crystal & symmetry & case & method & remark & result & experiment \\
\hline
rhombohedral AuLiH2 & No. 166 & - & PET-MAD-S 1.6 (machine-learned potential) & - & shear modulus (Hill average) 17.50 GPa; Young's modulus (Hill average) 45.36 GPa; elastic constant C11 56.31 GPa; elastic constant C12 23.41 GPa; elastic constant C13 21.61 GPa; elastic constant C33 94.49 GPa & - \\
orthorhombic Pb2CdS3 & No. 71 & -1.6% (001) biaxial strain & PBEsol & - & volume 23.2 Å³/atom & - \\
tetragonal GaZr2Mg2 & No. 139 & - & MACE-MPA-0 (machine-learned potential) & - & volume 20.7 Å³/atom & - \\
monoclinic GaAlSc6Si4 & No. 12 & +0.8% (001) biaxial strain & r²SCAN & - & lattice constant a 5.643 Å; lattice constant b 14.44 Å; lattice constant c 5.587 Å; density 3.497 g/cm³; mean distance to the nearest neighbour 2.749 Å; shortest distance from Al to its first shell of neighbours 2.709 Å & - \\
LaNiSn2Ge & I4mm & - & r²SCAN & - & density 7.601 g/cm³; mean distance to the nearest neighbour 2.611 Å; lattice constant a 4.641 Å; lattice constant c 10.30 Å; mean distance from the La site to its 17 nearest neighbours 3.489 Å & - \\
Ge3SSe2 & C2/c & - & r²SCAN+rVV10 & - & volume 21.0 Å³/atom & - \\
Pb3SeTe2 & Immm & - & GLLB-SC & - & theoretical band gap 1.19 eV & - \\
tetragonal Cu3AuPd2 & No. 123 & - & PET-OMat-S (machine-learned potential) & - & lowest optical phonon at the zone centre (negative if imaginary) 84.29 cm⁻¹ & - \\
trigonal Ge4SiC3 & No. 156 & - & r²SCAN & - & energy of formation 0.39 eV/atom & - \\
monoclinic Pd2ScZn2 & No. 12 & - & r²SCAN & - & density of states within about 0.2 eV of the Fermi level 0.384 states/eV per atom & - \\
tetragonal In5PAs4 & No. 82 & - & LDA & - & volume 26.9 Å³/atom & - \\
orthorhombic H2HgNCl & No. 51 & uniaxial strain ∥ [010]: +1% & r²SCAN+D3(BJ) & without LO-TO splitting & top optical phonon 3365 cm-1 & - \\
monoclinic GaCaH5 & No. 4 & - & HSE06 & - & theoretical band gap 3.32 eV & - \\
Sn3N4 & R-3m & - & HSE06 & - & theoretical band gap 0.99 eV & Sn3N4 (γ, spinel, Fd-3m): band gap = 1.55 eV \\
AgAlGeS4 & I-4 & - & PBEsol & - & bulk modulus 40 GPa & - \\
Li2CdTiO4 & I-4 & - & PBEsol & - & mean electron mass 0.65 m_e & - \\
monoclinic Ca6Se3TeS2 & No. 12 & - & PBEsol & - & bulk modulus 52 GPa & - \\
orthorhombic LuYRbF7 & No. 38 & - & r²SCAN+D3(BJ) & doubtful & hole mass (harmonic mean over directions) 6.907 m_e & - \\
cubic BAs & No. 216 & - & HSE06 & - & lattice constant a 4.772 Å; density 5.242 g/cm³; mean distance to the nearest neighbour 2.066 Å; mean distance from As to its 4 nearest neighbours 2.066 Å & a = 4.777 Å (cubic, 298 K), density = 5.22 g/cm³ (zincblende, 300 K) \\
orthorhombic NiIr2La2 & No. 71 & +4.5% (001) biaxial strain & PBEsol & without LO-TO splitting & top optical phonon 177 cm-1 & - \\
monoclinic NbTa2S6 & No. 8 & - & r²SCAN+D3(BJ)-ATM+SOC & - & energy of formation -1.28 eV/atom & - \\
rhombohedral HgCd4S3Te2 & No. 160 & - & r²SCAN+D4+SOC & - & theoretical band gap 0.00 eV & - \\
rhombohedral WNb2TaO6 & No. 146 & - & HSE06 & - & energy of formation -1.95 eV/atom & - \\
tetragonal Mg2NaCsAs2 & No. 99 & - & PBEsol & - & mean electron mass 0.13 m_e & - \\
hexagonal Co3CaB2 & No. 191 & - & MS-PBEl & - & volume 10.7 Å³/atom & - \\
monoclinic HgCdS2 & No. 5 & +1.2% (010) biaxial strain & r²SCAN & - & theoretical smallest direct gap 1.194 eV & - \\
Sr2AgZn & Fm-3m & - & PBEsol & - & density of states within about 0.2 eV of the Fermi level 0.806 states/eV per atom; mean Fermi velocity 5.211 10⁵ m/s; shear modulus (Hill average) 17.43 GPa; Young's modulus (Hill average) 44.07 GPa; elastic constant C11 49.40 GPa; elastic constant C12 21.92 GPa & - \\
antiperovskite Mn4N & Pm-3m & at 12 GPa & PBEsol+DMFT & - & largest lasting moment of a d shell in the paramagnet 3.682 μB; largest instantaneous moment of a d shell 3.815 μB & - \\
triclinic GaLa3Sc4O12 & No. 2 & - & TM & - & volume 13.8 Å³/atom & - \\
cubic In4ZnMgO8 & No. 216 & uniaxial strain ∥ [111]: -0.75% & PBEsol & without LO-TO splitting & top optical phonon 581 cm-1 & - \\
tetragonal TaTi2Si2 & No. 127 & - & HSE06 & - & volume 15.1 Å³/atom & - \\
monoclinic NbTaCS2 & No. 12 & - & BEEF-vdW & - & energy of formation -0.97 eV/atom & - \\